Calculated properties

r²SCAN+rVV10 run on isolated Ru adatom on Cu(100) with 25% In in the top layer (remark: this method missed its lab check on metal adatoms; the added element's arrangement is assumed; one such structure, met by chance) finished: adsorption energy of the atom from vacuum, after it has incorporated into or reconstructed the surface = -5.299 eV
r²SCAN+rVV10 run on a single W adatom on Rh(100) (remark: this method missed its lab check on metal adatoms; the program warned about an electronic state; one such structure, met by chance) finished: adsorption energy of the atom from vacuum, after it has incorporated into or reconstructed the surface = -7.788 eV